Simulation summary

With r2SCAN, we obtain for CuNi₁₄CoTh₁₆N₃₂ in Cm, No. 8 a ΔHf of -1.05 eV per atom.